[r2SCAN] rubidium auride (RbAu) [Pm-3m], (110) surface plane, terminated by RbAu over RbAu: surface energy σ = 0.2 J/m²
[r2SCAN] half-Heusler SnAuY, (100) surface plane, terminated by a half-occupied layer of Au over YSn: surface energy σ = 1.2 J/m²
[r2SCAN] stillwellite-type calcium borophosphate, (10-10) surface plane, terminated by O (out of CaO) over O, P, Ca (out of CaO) and O: surface energy σ = 0.7 J/m²
[r2SCAN] vanadium cobalt silicide (VCoSi) [Pnma], (210) surface plane, terminated by Si over V: surface energy σ = 2.5 J/m²
[r2SCAN] lanthanum rhodium germanide (LaRh₂Ge₂) [I4/mmm], (001) surface plane, terminated by a half-occupied layer of La over Ge: surface energy σ = 1.2 J/m²
[r2SCAN] K4Ru(NO2)6 [R-3], (0001) surface, ending in K over 3 O: surface energy σ = 0.2 J/m²
[r2SCAN+rVV10] LaAsTe [Pnma], (001) surface plane, terminated by LaTe over As: surface energy σ = 1.0 J/m²
[r2SCAN+rVV10] indium monoantimonide (InSb), (110) surface plane, terminated by InSb over InSb: surface energy σ = 0.6 J/m²